Simulation summary

When neutral Fe on the P site (Fe_{P}) in CFe2PSc (Cmcm, orthorhombic) (pure-element reservoirs, 30-atom supercell) is calculated with PBEsol, the E_form is 3.4 eV. We ran MS-B86bl on the neutral Nb vacancy (V_{Nb}) in TiNbRu2 intermetallic (P4/mmm, tetragonal) (pure-element reservoirs, 32-atom supercell) (remark: doubtful: it includes the strain energy of another functional's geometry) and found that its E_form is 1.4 eV. When the neutral Sc vacancy (V_{Sc}) in SScTe (Cmcm, orthorhombic) (pure-element reservoirs, 36-atom supercell) is calculated with PBEsol (remark: doubtful), the E_form is 4.1 eV. When the neutral Ga vacancy (V_{Ga}) (site 4 of 6) in Al2Ga6NP7 (Pm, monoclinic) (pure-element reservoirs, 32-atom supercell) is calculated with r²SCAN+D4, the E_form is 4.9 eV. When the neutral B interstitial (B_{i}) in Hf2AgCu intermetallic (P4mm, tetragonal) (pure-element reservoirs, 32-atom supercell) is calculated with SevenNet-l3i5 (machine-learned potential), the E_form is 0.1 eV. We ran PET-OMat-S (machine-learned potential) on neutral Sn on the In site (Sn_{In}) (site 1 of 4) in In9Sn2Bi intermetallic (P4/mmm, tetragonal) (pure-element reservoirs, 24-atom supercell) (remark: doubtful: it relaxed to a cell whose proportions differ from the given one's by over 8%) and found that its E_form is 0.0 eV. When a neutral Ag vacancy (next to 8 Ag, 2 Al and 2 Cu) in Ag6Cu5Al (Amm2) (36-atom cell, from the pure elements) is calculated with HSE06 (remark: doubtful: it includes the strain energy of another functional's geometry), the E_form is 0.4 eV. When neutral P on the Al site (P_{Al}) (4-fold site) in Al2NP (Pmn2_1, orthorhombic) (pure-element reservoirs, 32-atom supercell) is calculated with r2SCAN, the E_form is 2.2 eV. When the neutral Ti vacancy (V_{Ti}) in Mg2ZrTiN4 (magnesium zirconium titanium nitride) (P2/m, monoclinic) (pure-element reservoirs, 48-atom supercell) is calculated with PBEsol, the E_form is 10.5 eV. When a neutral Mg vacancy in MgGa2 (Fd-3m) (48-atom cell, Ga-rich) is calculated with r²SCAN+SOC, the E_form is 0.4 eV. When the neutral Ta vacancy (V_{Ta}) in TaNi6Ga intermetallic (P4/mmm, tetragonal) (pure-element reservoirs, 32-atom supercell) is calculated with PET-OMat-S (machine-learned potential), the E_form is 3.5 eV. We ran SevenNet-0 (machine-learned potential) on the neutral Pd vacancy (V_{Pd}) in TlPdF3 (thallium palladium fluoride) (Pm-3m, cubic) (pure-element reservoirs, 40-atom supercell) and found that its E_form is -0.7 eV. We ran r²SCAN-L on a neutral Sr vacancy (8-fold site) in Sr5Ga2Sn (Fmmm) (32-atom cell, from the pure elements) (remark: doubtful: it includes the strain energy of another functional's geometry) and found that its E_form is 1.5 eV. When the neutral Ag vacancy (V_{Ag}) (next to 2 S) in Ag2STe (Cmc2_1, orthorhombic) (pure-element reservoirs, 32-atom supercell) is calculated with LDA (remark: doubtful: it includes the strain energy of another functional's geometry), the E_form is 0.3 eV. We ran rMS-RPBEl on the neutral Bi vacancy (V_{Bi}) (site 2 of 2) in LiAgBi2Se4 (lithium silver bismuth selenide) (P2/m, monoclinic) (pure-element reservoirs, 32-atom supercell) (remark: doubtful: it includes the strain energy of another functional's geometry) and found that its E_form is 2.1 eV. When neutral Ni on the Y site (Ni_{Y}) in Y2Ir3NiAl4 intermetallic (P-4m2, tetragonal) (pure-element reservoirs, 30-atom supercell) is calculated with PBEsol (remark: doubtful: it relaxed to a cell whose proportions differ from the given one's by over 8%), the E_form is 3.6 eV. We ran r2SCAN on the neutral Cu vacancy (V_{Cu}) in Ba3Pt7Cu2 intermetallic (R-3m, rhombohedral) (pure-element reservoirs, 36-atom supercell) and found that its E_form is 0.7 eV. When a neutral Sb-on-Ge antisite in Sr5Ge2Sb (Fmmm) (32-atom cell, from the pure elements) is calculated with PBEsol, the E_form is -0.6 eV. When the neutral O vacancy (V_{O}) (site 3 of 4) in Hf2TaNbO8 (hafnium tantalum niobium oxide) (Cmm2, orthorhombic) (pure-element reservoirs, 24-atom supercell) is calculated with PBEsol, the E_form is 6.1 eV. We ran HSE06 on neutral Ga on the Ca site (Ga_{Ca}) in CaCoGa4 intermetallic (Pmma, orthorhombic) (pure-element reservoirs, 24-atom supercell) (remark: doubtful: it includes the strain energy of another functional's geometry) and found that its E_form is 2.0 eV. We ran SevenNet-l3i5 (machine-learned potential) on the neutral Ti vacancy (V_{Ti}) (6-fold site) in Ti3Si2 (titanium silicide) (P4/mbm, tetragonal) (30-atom simulation cell, Ti-rich chemical potentials) and found that its E_form is 3.2 eV. We ran PBEsol on a neutral Pd vacancy in Ba2Pd6SiP (R-3m) (30-atom cell, from the pure elements) and found that its E_form is 1.2 eV. We ran HSE06 on the neutral Zr vacancy (Vac_{Zr}) in ZrVO4 (zirconium vanadium oxide) (C2/m, monoclinic) (pure-element reservoirs, 36-atom supercell) (remark: doubtful: two programs disagree under PBEsol) and found that its E_form is 10.7 eV. When neutral Ga on the In site (Ga_{In}) (next to 3 As and 1 P) in As6Ga4In3P (P1, triclinic) (pure-element reservoirs, 28-atom supercell) is calculated with HSE06 (remark: doubtful: it includes the strain energy of another functional's geometry), the E_form is -0.3 eV.